DFT results

crystal & space group & case & method & result & experimental value \\
\hline
wurtzite BP & - & pressurized to 2.5 GPa & PET-MAD-S 1.6 (machine-learned potential) & lowest optical phonon at the zone centre (negative if imaginary) 228.3 cm⁻¹ & - \\
rocksalt CdTe & Fm-3m, no. 225 & - & DFT-PBE & elastic constant C44 14.14 GPa; Poisson's ratio (Hill average) 0.328; longitudinal speed of sound in a polycrystal 3.209 km/s; transverse speed of sound in a polycrystal 1.623 km/s; elastic Debye temperature 176.7 K & CdTe (F-43m): longitudinal speed of sound = 3.08 km/s; CdTe (sphalerite, F-43m): Debye temperature = 164 K (0 K); CdTe (zincblende, F-43m): Poisson's ratio = 0.41, transverse speed of sound = 1.7 km/s (300 K) \\